r2SCAN predicts that CsK2IrO4 [I4/mmm] has a cesium 5p occupation number per atom of 5.9, a band center ε_5p − E_VBM of occupied Cs states of -7.98 eV, a potassium 3p occupation number per atom of 6.0, a band center ε_3p − E_VBM of occupied K states of -13.50 eV, an iridium 5d occupation number per atom of 6.4 and a band center ε_5d − E_VBM of occupied Ir states of -4.15 eV.

r2SCAN gives Ge3 P2 Pt1 [P1] a phosphorus 3p occupation number per atom of 3.5 and a band center ε_3p − E_VBM of occupied P states of -4.13 eV.

r2SCAN+rVV10 predicts that Cl6 Cs2 Cu1 Sb1 [Fm-3m] has an antimony 5p occupation number per atom of 2.0, a chlorine 3p occupation number per atom of 5.6 and a band center ε_3p − E_VBM of occupied Cl states of -3.98 eV.

r2SCAN gives ordered In0.75Ga0.25 [Fm-3m] an indium 5s occupation number per atom of 1.3, an occupied In 5s band centre relative to EF of -4.51 eV, an indium 5p occupation number per atom of 1.7, an occupied In 5p band centre relative to EF of -3.79 eV, a gallium 4s occupation number per atom of 1.5 and an occupied Ga 4s band centre relative to EF of -4.91 eV.

r2SCAN gives As2 La1 Rh1 Ru1 [I-4m2] a rhodium 4d occupation number per atom of 8.2, an occupied Rh 4d band centre relative to EF of -3.28 eV, an arsenic 4s occupation number per atom of 1.5, an occupied As 4s band centre relative to EF of -12.17 eV, an arsenic 4p occupation number per atom of 3.4 and an occupied As 4p band centre relative to EF of -4.51 eV.

r2SCAN predicts that Cr1 Ge3 Pr1 [P63/mmc] has a praseodymium 5d occupation number per atom of 2.2, an occupied Pr 5d band centre relative to EF of -3.68 eV, a chromium 3d occupation number per atom of 5.1, an occupied Cr 3d band centre relative to EF of -2.43 eV, a germanium 4s occupation number per atom of 1.4 and an occupied Ge 4s band centre relative to EF of -9.26 eV.

r2SCAN+U gives Al1 B2 Mn2 O8 Y1 [Pc] a boron 2p occupation number per atom of 1.0, a band center ε_2p − E_VBM of occupied B states of -6.09 eV, an oxygen 2p occupation number per atom of 5.1 and a band center ε_2p − E_VBM of occupied O states of -4.23 eV.

r2SCAN+rVV10 gives C16H14N6O [P-1] a nitrogen 2p occupation number per atom of 3.2 and a band center ε_2p − E_VBM of occupied N states of -4.76 eV.

r2SCAN+rVV10 predicts that GeSb3Se6 [R3] has a selenium 4p occupation number per atom of 4.4 and an occupied Se 4p band centre relative to EF of -2.56 eV.

r2SCAN+U predicts that I6 Na1 U1 [C2] has a uranium 6d occupation number per atom of 2.7, a uranium 5f occupation number per atom of 2.8, a band center ε_5f − E_VBM of occupied U states of -1.04 eV, an iodine 5p occupation number per atom of 5.2 and a band center ε_5p − E_VBM of occupied I states of -1.30 eV.

r2SCAN+rVV10 gives C9H6BrClS [P21/c] a carbon 2p occupation number per atom of 3.1, a hydrogen 1s occupation number per atom of 0.7, a band center ε_1s − E_VBM of occupied H states of -6.29 eV, a sulfur 3p occupation number per atom of 3.9, a band center ε_3p − E_VBM of occupied S states of -3.58 eV and a bromine 4p occupation number per atom of 5.2.

r2SCAN+rVV10 gives Cs3Y2PaSe6 [C2/m] a selenium 4p occupation number per atom of 4.8 and an occupied Se 4p band centre relative to EF of -3.96 eV.

r2SCAN gives Au1 Eu1 Ge1 [Imm2] a germanium 4s occupation number per atom of 1.4, an occupied Ge 4s band centre relative to EF of -8.88 eV, a germanium 4p occupation number per atom of 2.9 and an occupied Ge 4p band centre relative to EF of -3.15 eV.

r2SCAN+U predicts that Bi2ZnVO6 [P4mm] has a vanadium 3d occupation number per atom of 3.0, a band center ε_3d − E_VBM of occupied V states of -3.47 eV, an oxygen 2p occupation number per atom of 5.0 and a band center ε_2p − E_VBM of occupied O states of -3.70 eV.

r2SCAN predicts that La1 O4 V1 [I41/a] has a lanthanum 5d occupation number per atom of 1.0, a band center ε_5d − E_VBM of occupied La states of -2.76 eV, a lanthanum 4f occupation number per atom of 0.2, a band center ε_4f − E_VBM of occupied La states of -1.82 eV, a vanadium 3d occupation number per atom of 2.9 and a band center ε_3d − E_VBM of occupied V states of -3.08 eV.

r2SCAN gives Au1 Mg6 Rh5 [Cmmm] a rhodium 4d occupation number per atom of 8.9, an occupied Rh 4d band centre relative to EF of -1.74 eV, a gold 5d occupation number per atom of 9.8 and an occupied Au 5d band centre relative to EF of -5.14 eV.

r2SCAN+rVV10 gives C44H22F4N4 [P-1] a fluorine 2p occupation number per atom of 5.0 and a band center ε_2p − E_VBM of occupied F states of -7.03 eV.

r2SCAN predicts that B2 Cu1 Rh5 Sc2 [P4/mbm] has a boron 2p occupation number per atom of 2.5 and an occupied B 2p band centre relative to EF of -4.44 eV.

r2SCAN predicts that Ac1 O12 Sb5 [R-3m] has an antimony 5p occupation number per atom of 1.2, a band center ε_5p − E_VBM of occupied Sb states of -3.71 eV, an oxygen 2p occupation number per atom of 5.0 and a band center ε_2p − E_VBM of occupied O states of -2.23 eV.

r2SCAN+rVV10 gives Bi1 Sb3 Te6 [R3m] a bismuth 6s occupation number per atom of 2.0, a band center ε_6s − E_VBM of occupied Bi states of -11.16 eV, a bismuth 6p occupation number per atom of 2.6, an antimony 5s occupation number per atom of 1.9, a band center ε_5s − E_VBM of occupied Sb states of -9.10 eV and an antimony 5p occupation number per atom of 2.7.

r2SCAN predicts that Au3 Pd2 Sn2 [C2/m] has a tin 5p occupation number per atom of 2.7 and an occupied Sn 5p band centre relative to EF of -4.21 eV.

r2SCAN predicts that Co1 Nb2 Zn3 [P63/mmc] has a niobium 4d occupation number per atom of 4.7, an occupied Nb 4d band centre relative to EF of -1.60 eV, a cobalt 3d occupation number per atom of 7.8, an occupied Co 3d band centre relative to EF of -2.23 eV, a zinc 3d occupation number per atom of 9.9 and an occupied Zn 3d band centre relative to EF of -7.32 eV.

r2SCAN gives Zr5ZnIn3 [P63/mcm] an indium 5p occupation number per atom of 2.5 and an occupied In 5p band centre relative to EF of -1.90 eV.

r2SCAN gives V2Pd8As [Immm] a vanadium 3d occupation number per atom of 3.6, an occupied V 3d band centre relative to EF of -1.94 eV, a palladium 4d occupation number per atom of 9.3, an occupied Pd 4d band centre relative to EF of -3.26 eV, an arsenic 4s occupation number per atom of 1.5 and an occupied As 4s band centre relative to EF of -12.57 eV.

r2SCAN+U gives ordered Ba0.5Sr3.5MnTi3O12 [Amm2] a barium 5p occupation number per atom of 5.9, a band center ε_5p − E_VBM of occupied Ba states of -10.10 eV, a manganese 3d occupation number per atom of 4.8, a band center ε_3d − E_VBM of occupied Mn states of -4.21 eV, a titanium 3d occupation number per atom of 1.9 and a band center ε_3d − E_VBM of occupied Ti states of -3.38 eV.

r2SCAN+rVV10 predicts that Ba3TiS5 [I4/mcm] has a barium 5p occupation number per atom of 6.0, a band center ε_5p − E_VBM of occupied Ba states of -12.37 eV, a titanium 3d occupation number per atom of 2.7, a sulfur 3p occupation number per atom of 5.1 and a band center ε_3p − E_VBM of occupied S states of -2.08 eV.

r2SCAN predicts that Cr1 O8 Rb1 Se2 [P-3] has an oxygen 2p occupation number per atom of 4.9 and a band center ε_2p − E_VBM of occupied O states of -3.37 eV.

r2SCAN+rVV10 predicts that Ag1 Ce2 Cs1 Se4 [Cmcm] has a cesium 5p occupation number per atom of 6.0, a band center ε_5p − E_VBM of occupied Cs states of -8.63 eV, a silver 4d occupation number per atom of 9.8, a band center ε_4d − E_VBM of occupied Ag states of -4.42 eV, a cerium 5d occupation number per atom of 1.7 and a cerium 4f occupation number per atom of 1.2.

r2SCAN+U gives Np1 O8 P2 Sr1 [Cmce] a neptunium 6d occupation number per atom of 1.4, a band center ε_6d − E_VBM of occupied Np states of -4.43 eV, a neptunium 5f occupation number per atom of 3.6, a band center ε_5f − E_VBM of occupied Np states of -0.81 eV, a phosphorus 3p occupation number per atom of 1.0 and a band center ε_3p − E_VBM of occupied P states of -5.37 eV.

r2SCAN predicts that Dy2Fe3Si5 [P4/mnc] has a dysprosium 5d occupation number per atom of 2.5, an occupied Dy 5d band centre relative to EF of -3.15 eV, an iron 3d occupation number per atom of 7.1, an occupied Fe 3d band centre relative to EF of -1.92 eV, a silicon 3p occupation number per atom of 2.8 and an occupied Si 3p band centre relative to EF of -4.02 eV.

r2SCAN+rVV10 gives C12H8IN3 [P-1] an iodine 5p occupation number per atom of 4.1 and a band center ε_5p − E_VBM of occupied I states of -3.73 eV.

r2SCAN+U gives orthorhombic CuTa2O6 [Pmmm] a copper 3d occupation number per atom of 9.2, a band center ε_3d − E_VBM of occupied Cu states of -3.43 eV, a tantalum 5d occupation number per atom of 2.3, a band center ε_5d − E_VBM of occupied Ta states of -4.03 eV, an oxygen 2p occupation number per atom of 4.9 and a band center ε_2p − E_VBM of occupied O states of -2.73 eV.